## surface reaction AlH(CH₃)₂(a) → AlH(CH₃)(a) + CH₃(a) on Al-terminated Al₃Ti(110) with F preadsorbed at 15.0 atoms nm⁻², periodic surface cell of 1.4 square nanometres
r2SCAN+rVV10//rev-vdW-DF2 results
remark: the same calculation in rev-vdW-DF2 missed its lab check on clean surfaces' barriers; the surface itself rearranges; an adsorbed state may be short-lived; the layer has a lower arrangement that the search missed; the barrier may be too high, as the path starts above the reactants' lowest state; the saddle has no imaginary mode on a rigid slab; the layer rearranges into a higher form than its reference, and a lower one may exist; may include a further rebuilding of the surface; the saddle is mainly another motion than the bond's breaking
energy barrier for the surface reaction from the adsorbed initial state: 1.60 eV

## rutile titanium dioxide, Re_Ti center, net magnetization 1 μB (q = +2), 2 μB (q = +1), metastable geometry for q = +1
DD-r2SCAN results
remark: depends on the cell's size; such barriers missed their lab check, and real ones can be far lower
Marcus-theory energy barrier to electron capture, initial charge +2: 0.05 eV

## the reaction Mo((CH3)3CN)2(N(CH3)2)2* → Mo((CH3)3CN)(N(CH3)2)2* + (CH3)3CN* on Si-terminated tetragonal MoSi2(112) precovered with 4.8 Cl per nm², 1.65 nm² cell
optB88-vdW//rev-vdW-DF2 results
remark: the same calculation in rev-vdW-DF2 missed its lab check on clean surfaces' barriers; the surface itself rearranges; the layer rearranges into a higher form than its reference, and a lower one may exist; the clean surface was searched harder than the layer; only an estimate, as no saddle converged; it binds differently on the clean surface; the clean surface's value is doubtful
change in transition-state energy from the clean surface, with both energies relative to the gas: 1.97 eV

## bare GaN(10-10), ordered monolayer of the carboxylic acid C12H25NO2 (R-COOH → RCOO* + H*, R = 11-aminoundecyl, H* on a surface anion)
rev-vdW-DF2 results
remark: not checked against measurements; a small difference, which magnifies errors
energy change per molecule added on taking the packing density from 2.43 to 3.04 per nm² (negative if energy is released): -4.6 eV
energy change per molecule added on taking the packing density from 3.04 to 4.06 per nm² (negative if energy is released): -3.0 eV

## clean Si(100)-p(2×2) with buckled dimers, N atom (in C4H12NSi; bonded to 2 C and Si, and to Si of the surface) of reacted SiH2(NEt2)2 (split into C4H12NSi (on Si) and C4H10N (on Si)), adsorbed at a surface density of 0.42 × 10¹⁴ per cm²
PBEsol ΔSCF on r2SCAN+rVV10 geometries results
remark: its lab check passed, but had no case like this; other products may be lower
E_B(N 1s) (adsorbate-free surface E_vac = 0, calibrated to one experimental line): 405.15 eV

## BiSbTe₃ in P2/m, No. 10, Nᵢ center, ordered alloy
DD-RSH-CAM results
remark: this charge state isn't settled
d_min(N–Te), q = -1: 2.05 angstrom

## antipolar orthorhombic (Pbca) HfO2 with Ce on 12.5% of the cation sites, clamped to the polar phase's (001) plane at 0% biaxial strain, in its own lowest orientation, one quasi-random Hf28Ce4O64 cell
LDA results
remark: not checked against measurements
short lattice constant of the pseudocubic cell: 5.032 angstrom
intermediate axis length of the pseudocubic unit cell: 5.048 angstrom
longest cell edge in the pseudocubic setting: 5.218 angstrom

## polar orthorhombic HfO₂ whose cation sites are 3.12% La and 3.12% Y, with 1.56% of the O sites vacant to compensate, no applied stress, one SQS realization with cell contents Hf₃₀LaYO₆₃
r2SCAN results
remark: not checked against measurements
theoretical band gap (counting any defect levels): 4.00 eV

## polar o-phase ZrO₂ (Pca21, No. 29) with S at an anion-site fraction of 1.56%, mechanically free Zr₃₂O₆₃S cell, single-domain switching, spacer layers turning polar and polar layers nonpolar
LDA results
remark: not checked against measurements; the saddle didn't fully converge
activation barrier for ferroelectric switching: 54.2 meV per formula unit

## hafnon (hafnium silicate), Y_Hf–P_Si, charge +1, spin 1/2, about Cs symmetry, nucleus: Si with 4 O at 1.59 to 1.69 Å, 1.69 Å from the atom with the most spin
HSE06 results
atomic spin population (Voronoi partitioning): -0.015 electrons
N_s↑ − N_s↓ in the atom's PAW sphere: -0.003 electrons
net p-electron spin within the atom's projector augmented-wave sphere: -0.010 electrons
d contribution to the site's PAW-sphere spin magnetisation: -0.004 electrons

## zirconium carbide in Fm3̄m, No. 225, O bound to the Zr vacancy, O coordination: 5 Zr, host C off-site, includes vacancy creation, reference states: gaseous O₂ for O, pure element for removed Zr
r2SCAN results
remark: not checked against measurements
E_sol (no ZPE): 2.31 eV
E_sol (with ZPE): 2.33 eV

## an O vacancy near the interface of HfO2/SiO2 on Si(001), 0.9 Å into the amorphous HfO2 from interface 3, the second interface of SiO2 with HfO2, at a site bonded to 2 Hf + 1 Si
HSE06 results
remark: one site in one model; includes a wider rearrangement of the stack; its rebonding leaves an atom further out short of a bond; not converged with the cell's size; a lower structure may be missing; this method missed its lab check
effective correlation energy U_eff at charge state +1: -2.14 eV